Simulation summary

Q: What does DFT-LDA give for a (100)-oriented SrMg2AuGa surface in I4mm, tetragonal (8.9 Å thick film)?
A: The work function is 3.58 eV.

Q: What does r2SCAN+rVV10 give for a free-standing 2D crystal of MoSeTe in Imm2, orthorhombic (1 layer thick)?
A: The cleavage energy is 0.36 J/m².

Task: estimate the PET-OMAD-S (machine-learned potential) result for a (11-20)-oriented AgCu3Al2 surface in P3m1, trigonal (8.2 Å thick film).
Answer: surface energy 1.35 J/m²

Task: estimate the GGA-PBEsol result for CsHg2TlTe3Se in P1, triclinic.
Answer: Poisson's ratio (Hill average) 0.290, longitudinal speed of sound in a polycrystal 1.801 km/s, transverse speed of sound in a polycrystal 0.979 km/s and elastic Debye temperature 96.86 K

Q: What does GGA-PBEsol give for the (010) surface of WMoSiGe3 in Cm (9.8 Å film)?
A: The surface energy is 2.37 J/m².

Q: What does PET-OMat-S (machine-learned potential) give for Ti2NbPd in P4/mmm, tetragonal (remark: without LO-TO splitting)?
A: The highest zone-center phonon frequency is 249 cm⁻¹.

Task: estimate the vdW-DF-cx result for a neutral gallium-on-tellurium antisite defect in a sheet of Ga2TeSe (32-atom cell, chemical potentials of the pure elements) (remark: doubtful: it includes the strain energy of another functional's geometry).
Answer: formation energy 2.26 eV

Q: What does HSE give for a (001)-oriented MgCu4P2 surface in P42/mnm, tetragonal (9.3 Å thick film)?
A: The density of states within about 0.2 eV of the Fermi level is 0.134 states/eV per atom.

Task: estimate the r²SCAN result for a substitutional magnesium impurity at the silver site in silver gallium telluride in P-4m2, tetragonal (substitution level 1/8).
Answer: lattice constant a 4.383 Å, lattice constant c 6.479 Å, mean distance from the doped site to its 4 nearest neighbours 2.789 Å and change in volume per atom 1.325 %

Task: estimate the r2SCAN+D3(BJ)-ATM result for the (100) surface of Y3CuO in Cmcm (3.6 Å film).
Answer: density of states within about 0.4 eV of the Fermi level 0.749 states/eV per atom

Task: estimate the HSE result for NiBiSe in P213, cubic.
Answer: theoretical band gap 0.00 eV

Q: What does HSE give for a neutral zirconium-on-magnesium antisite defect in MgZr3Ti2 in P4/mmm, tetragonal (24 atoms/cell)?
A: The density of states within about 0.4 eV of the Fermi level is 0.902 states/eV per atom.